Computed values

We ran r²SCAN+rVV10 on GaSiO3 [#162] (temperature: 1000, phases: crystal) and found that its V_cryst (AIMD, 1000 K) is 11.55 A^3/atom.